DFT results

When interstitial N (N_i) in m-hafnium dioxide (total magnetization (μB): 1 for q = -2, 0 for q = -3) is calculated with DD-r2SCAN (remark: one charge is never the lowest (negative U); the same atoms are lower as another defect; the carrier changes its orbital on the way; such barriers missed their lab check, and real ones can be far lower), the electron capture barrier E_b (classical, CCD, initial charge state q = -2) is 0.36 eV and the Marcus barrier for electron capture in charge state -2 is 0.16 eV.